Calculated properties

* LiLa₂RuO₆ (C2/m, no. 12), biaxial ε_∥ = -1.2%, (001) plane: hybrid DFT (HSE06) d_max from La to its first coordination shell 2.482 angstrom, out-of-plane strain ε_⊥ for the (001) orientation 0.819 %
* SrLaCuS3 (Cmcm), -0.8% uniaxial strain along [010]: DFT (r2SCAN) d_max from La to its first coordination shell 2.888 angstrom, average Poisson strain 0.219 %
* La₄RhAg₃ (Pmm2, no. 25), biaxial ε_∥ = -1.5%, (100) plane: DFT (r2SCAN) d_max from La to its first coordination shell 3.359 angstrom, out-of-plane strain ε_⊥ for the (100) orientation 2.047 %
* double perovskite LiLa₂NbO₆, uniaxially strained by +0.5% along [001]: DFT (r2SCAN) d_max from La to its first coordination shell 2.832 angstrom, average Poisson strain -0.170 %